Computed values

According to RPBE on r2SCAN+rVV10 geometries, one Cu atom on free-standing graphene with a single C vacancy, at 4% biaxial tension (remark: the same calculation in r2SCAN+rVV10 missed its lab check) has a depth of the deepest binding site below the free-atom energy (positive if bound) of 3.98 eV, a transition-state energy relative to the isolated atom, for passage through the sheet of -3.28 eV, an energy at the most stable site relative to an adatom on the pristine sheet of -3.94 eV and a transition-state energy for passing through the sheet, relative to an adatom on the pristine sheet of -3.24 eV. According to RPBE on r2SCAN+rVV10 geometries, single Al atom on freestanding pristine monolayer 1H-MoS2 (remark: the same calculation in r2SCAN+rVV10 missed its lab check) has a depth of the deepest binding site below the free-atom energy (positive if bound) of 0.99 eV and a transition-state energy relative to the isolated atom, for passage through the sheet of 2.81 eV. At the RPBE on rescaled r2SCAN geometries level, the substitutional-interstitial Ti-O pair (Ti on the Cu site) in copper (Fm-3m, cubic) (108-site cell, d_pair = 1.81 Å, 3 host neighbors in common, CN(O–Cu) = 3) (remark: not checked against measurements) shows a pair binding energy (positive when binding is favorable) of 1.152 eV. According to RPBE on r2SCAN+rVV10 geometries, single Ir atom on freestanding pristine graphene (remark: the same calculation in r2SCAN+rVV10 missed its lab check) has a depth of the deepest binding site below the free-atom energy (positive if bound) of 0.65 eV and a transition-state energy relative to the isolated atom, for passage through the sheet of 5.83 eV.